Computed values

crystal  case  method  remark  zero-point energy contribution to the forward reaction barrier for hydrogen (¹H) [eV]  zero-point energy correction to the forward activation energy, with deuterium [eV]  ZPVE correction to the reverse reaction barrier with H [eV]  zero-point energy correction to the reverse barrier for deuterium [eV]  zero-point vibrational energy (ZPVE) correction to the energy of reaction, with H [eV]  ZPE correction to the reaction energy (D) [eV]
Si dangling bond back-bonded to two Si and one O near the Al₂O₃/Si(001) interface  0.6 Å into the Si from interface 1, the upper (001) face of Si against Al2O3, total charge 0, reaction: Si• + HCl → Si-Cl + H  DFT (r2SCAN)  one path at one site in one model; the released atom ends up bonded, not free; the products have a lower arrangement; only H's modes are counted; not checked against measurements  -0.125  -0.088  -0.091  -0.065  -0.034  -0.024
Si dangling bond back-bonded to three O atoms near the Si(001)/SiO₂ interface, model 2  2.6 Å into the amorphous SiO2 from interface 1, total charge 0, reaction: among the atoms of Si• + HCl, a step that breaks H-Cl and Si-H and forms Si-H and Si-Cl  DFT (r2SCAN)  one path at one site in one model; a more direct path may be much lower; only H's modes are counted, with one too many at the saddle; not checked against measurements  -0.024  -0.017  0.117  0.083  -0.141  -0.100
near-interface oxygen vacancy in a-HfO₂/a-In₂O₃  6.5 Å into the amorphous In2O3 from interface 1, total charge 0, reaction: the O vacancy + H2 → 2 H on its cations  DFT (r2SCAN)  one path at one site in one model; more than one step, with one saddle converged; only H's modes are counted; not checked against measurements  -0.137  -0.097  -0.096  -0.068  -0.041  -0.029
V_O near the a-Al₂O₃/bixbyite-In₂O₃(001) interface  2.5 Å into the bixbyite In2O3 from interface 2, total charge 0, reaction: the O vacancy + H2 → 2 H on its cations  DFT (r2SCAN)  one path at one site in one model; only H's modes are counted; not checked against measurements  -0.121  -0.086  -0.065  -0.046  -0.056  -0.040